With PBEsol on HSE06 geometries, we obtain for N substituting for O next to N substituting for O (N<sub>O</sub>–N<sub>O</sub>) in anatase (titanium(IV) oxide) (charge +1, spin 1/2, about Cs symmetry, nucleus: Ti with 4 O at 1.84 to 1.93 Å and 2 N at 1.90 to 2.23 Å, 2.23 Å from the atom with the most spin) (remark: hardly checked against measurements for such a metal; this charge is never the stable one; much of the isotropic part may be the PAW potential's error; the orbital term is left out, and may be large) an isotropic part of the ⁴⁷Ti hyperfine tensor of 2.55 MHz.